Formula	Space group	Case	Functional	Remark	Principal ¹⁸¹Ta hyperfine value (smallest in size) [MHz]	Principal ¹⁸¹Ta hyperfine value (middle in size) [MHz]	Principal ¹⁸¹Ta hyperfine value (largest in size) [MHz]
monoclinic zirconium oxide	-	tantalum–oxygen complex (Ta_Zr–Oᵢ), charge 0, spin 1/2, about C1 symmetry, nucleus: Ta with 7 O at 1.94 to 2.31 Å, part of the defect, 3.73 Å from the atom with the most spin	hybrid DFT (HSE06)	transition-metal guests' couplings missed their lab check; this charge is never the stable one; the PAW potential made test molecules' isotropic parts too large; the isotropic part lacks core polarization; in a test radical the isotropic part was over 25% off the all-electron value	-0.28	-0.67	-1.09
alpha-Al2O3	R-3c	Ta on Al's site, charge -1, spin 3/2, about C3 symmetry, nucleus: Ta with 6 O at 2.11 to 2.16 Å, part of the defect and with the most spin	hybrid DFT (HSE06)	transition-metal guests' couplings missed their lab check; much of the isotropic part may be the PAW potential's error; the PAW potential made test molecules' isotropic parts too large; the orbital term is left out, and may be large; the isotropic part lacks core polarization; in a test radical the isotropic part was over 25% off the all-electron value	-443	-443	-444
HfZrO4	Pc	Sr on Hf's site next to Ta on Hf's site, polar orthorhombic phase, Hf and Zr in alternate (001) planes, charge 0, spin 1/2, about C1 symmetry, nucleus: Ta with 7 O at 1.85 to 2.28 Å, part of the defect, 3.74 Å from the atom with the most spin	hybrid DFT (HSE06)	transition-metal guests' couplings missed their lab check; this charge is never the stable one; the PAW potential made test molecules' isotropic parts too large; the isotropic part lacks core polarization; in a test radical the isotropic part was over 25% off the all-electron value	-0.08	-0.42	-0.48